Computed values

VWSi2C4 (P3m1) / PBEsol / E<sub>f</sub> 0.1 eV per atom
As<sub>2</sub>BGa (R3m), at 7.5 GPa / HSE06 / lowest ω<sub>opt</sub>(Γ) (< 0 if imaginary) 85.92 cm^-1